Calculated properties

Crystal & Space group & System & Method & Remark & Result \\
\hline
ZrAgZn2 & P4/mmm & - & r2SCAN+D3(BJ)-ATM & - & density of electronic states g(E) within roughly 0.4 eV on either side of the Fermi level 0.513 states/eV per atom \\
Ti2NbCo3 & Imma & neutral Ti-on-Nb antisite, 24-atom cell & HSE06 hybrid DFT & - & density of electronic states g(E) within roughly 0.4 eV on either side of the Fermi level 0.408 states/eV per atom \\
MnFeZrSi2 & I-4m2 & Zr-site Ti (Ti_Zr), substituted fraction x = 1/5 & DFT (PBEsol) & - & density of electronic states g(E) within roughly 0.4 eV on either side of the Fermi level 0.697 states/eV per atom; spin polarization P close to the Fermi level -30.44 %; net spin magnetic moment per cell 15.8 Bohr magnetons; largest atomic spin magnetic moment 2.048 Bohr magnetons \\
Pt2NiAl3 & R3m & Al-site Ga (Ga_Al) (site 2 of 3), with 4.76% gallium & DFT (PBEsol) & - & density of electronic states g(E) within roughly 0.4 eV on either side of the Fermi level 0.502 states/eV per atom \\
TiMoAl6 & P4/mmm & neutral Ti vacancy defect (Vac_Ti), 32-atom host supercell & r2SCAN-L & - & density of electronic states g(E) within roughly 0.4 eV on either side of the Fermi level 0.385 states/eV per atom \\
La2AuCu2 & P4/mbm & Cd substituting for Cu, 1 in 12 & TM & - & density of electronic states g(E) within roughly 0.4 eV on either side of the Fermi level 0.842 states/eV per atom \\
Mn2Al & I4/mmm & Mn-site Co (Co_Mn), substituted fraction x = 1/18 & DFT (PBEsol) & - & density of electronic states g(E) within roughly 0.4 eV on either side of the Fermi level 0.841 states/eV per atom \\
TaZn & P4/nmm & - & WC & - & density of electronic states g(E) within roughly 0.4 eV on either side of the Fermi level 0.808 states/eV per atom \\
Nb5Au2 & I4/mmm & neutral Nb-on-Au antisite defect (Nb_Au), 35-atom host supercell & v2-sregTM & - & density of electronic states g(E) within roughly 0.4 eV on either side of the Fermi level 0.935 states/eV per atom \\
NaLi3PtO4 & Cm & - & r2SCAN+rVV10 & doubtful: a missing or small moment may come from starting with too little spin, or none & density of electronic states g(E) within roughly 0.4 eV on either side of the Fermi level 0.676 states/eV per atom \\
SrPdPb3 & Fmm2 & - & rMS-RPBEl & - & density of electronic states g(E) within roughly 0.4 eV on either side of the Fermi level 0.376 states/eV per atom \\
GdNiO3 & R-3c & Sr substituting for Gd, 1 in 8 & DFT (PBEsol) & doubtful & density of electronic states g(E) within roughly 0.4 eV on either side of the Fermi level 0.373 states/eV per atom; spin polarization P close to the Fermi level -2.39 %; net spin magnetic moment per cell 50.16 Bohr magnetons \\
ScRhPt2 & P4/mmm & Sc-site Hf (Hf_Sc), substituted fraction x = 1/8 & SOGGA & - & density of electronic states g(E) within roughly 0.4 eV on either side of the Fermi level 0.739 states/eV per atom \\
TaW3S7Te & P3m1 & - & r2SCAN meta-GGA & - & density of electronic states g(E) within roughly 0.4 eV on either side of the Fermi level 0.204 states/eV per atom \\
Ta7Ir & Pm-3 & neutral Ir vacancy defect (Vac_Ir), 32-atom host supercell & AM05 & - & density of electronic states g(E) within roughly 0.4 eV on either side of the Fermi level 0.977 states/eV per atom \\
ScRh2PtB & P4/mmm & neutral Rh-on-Pt antisite defect (Rh_Pt), 30-atom host supercell & HSE06 hybrid DFT & - & density of electronic states g(E) within roughly 0.4 eV on either side of the Fermi level 0.251 states/eV per atom \\
IrPd5 & P-6m2 & Ag substituting for Pd (site 2 of 3), 1 in 45 & r2SCAN meta-GGA & - & density of electronic states g(E) within roughly 0.4 eV on either side of the Fermi level 1.647 states/eV per atom \\
ZrP & R3m & P-site As (As_P) (site 2 of 2), substituted fraction x = 1/14 & DFT (PBEsol) & - & density of electronic states g(E) within roughly 0.4 eV on either side of the Fermi level 0.289 states/eV per atom \\
LaPd5Ag2 & C2/m & Li substituting for Pd (next to 4 Ag, 2 La and 6 Pd), 1 in 20 & r2SCAN meta-GGA & - & density of electronic states g(E) within roughly 0.4 eV on either side of the Fermi level 0.230 states/eV per atom \\
Mn3FeCoPd2Ni & C2/m & - & HSE06 hybrid DFT & - & density of electronic states g(E) within roughly 0.4 eV on either side of the Fermi level 0.212 states/eV per atom; spin polarization P close to the Fermi level 17.05 %; largest atomic spin magnetic moment 4.135 Bohr magnetons \\
Hf2NbS3Te3 & P3m1 & - & r2SCAN+SOC & - & density of electronic states g(E) within roughly 0.4 eV on either side of the Fermi level 0.403 states/eV per atom \\
Mg3Pd4In2 & P-3m1 & In-site Sn (Sn_In), substituted fraction x = 1/8 & HSE12s & - & density of electronic states g(E) within roughly 0.4 eV on either side of the Fermi level 0.305 states/eV per atom \\
In4Ga2N3As3 & P3m1 & - & DFT-LDA & - & density of electronic states g(E) within roughly 0.4 eV on either side of the Fermi level 0.152 states/eV per atom \\
HfRh4Zn2Si & P4/mmm & Si-site Sb (Sb_Si), substituted fraction x = 1/4 & AM05 & - & density of electronic states g(E) within roughly 0.4 eV on either side of the Fermi level 0.289 states/eV per atom \\
VRh6Ga & P4/mmm & neutral Rh vacancy (next to 2 Ga, 8 Rh and 2 V), 32-atom cell & DFT (PBEsol) & - & density of electronic states g(E) within roughly 0.4 eV on either side of the Fermi level 0.949 states/eV per atom \\
YSc2CBi & P2/m & Bi-site Ge (Ge_Bi), substituted fraction x = 1/6 & r2SCAN meta-GGA & - & density of electronic states g(E) within roughly 0.4 eV on either side of the Fermi level 0.671 states/eV per atom \\
SnSb3 & R-3m & Sb-site Pb (Pb_Sb), substituted fraction x = 1/24 & BEEF-vdW & - & density of electronic states g(E) within roughly 0.4 eV on either side of the Fermi level 0.387 states/eV per atom \\
Nb2CN & Cmc2_1 & neutral N vacancy defect (Vac_N), 32-atom host supercell & r2SCAN meta-GGA & - & density of electronic states g(E) within roughly 0.4 eV on either side of the Fermi level 0.492 states/eV per atom \\
HfV8Mo3 & P3m1 & neutral Mo vacancy defect (Va_Mo) (next to 4 Mo and 12 V), 36-atom host supercell & HSE06 hybrid DFT & - & density of electronic states g(E) within roughly 0.4 eV on either side of the Fermi level 0.731 states/eV per atom \\
RhAg3Zn4 & P4/mmm & neutral Zn vacancy defect (Vac_Zn) (next to 8 Ag and 6 Zn), 32-atom host supercell & r2SCAN meta-GGA & - & density of electronic states g(E) within roughly 0.4 eV on either side of the Fermi level 0.258 states/eV per atom \\
NbMoSiGe3 & Amm2 & - & WC & - & density of electronic states g(E) within roughly 0.4 eV on either side of the Fermi level 0.322 states/eV per atom \\
Ir4W4PO19 & Cm & - & HSE06 hybrid DFT & - & density of electronic states g(E) within roughly 0.4 eV on either side of the Fermi level 0.230 states/eV per atom \\